Computed values

We ran ωB97X-D3(BJ) on the reaction of Sn(N(CH₃)₂)4 with BH₃ in the gas phase to give SnH(N(CH₃)₂)3 and BH₂N(CH₃)₂ and found that its Sn-N distance (reacting bond in the first reactant) is 2.01 Å, its Sn-N Mayer bond order (reacting bond in the first reactant) is 0.87, its Hirshfeld charge on the Sn in the first reactant is 0.66 e, its B-H distance (reacting bond in the second reactant) is 1.20 Å, its B-H Mayer bond order (reacting bond in the second reactant) is 0.98 and its Hirshfeld charge on the B in the second reactant is 0.18 e.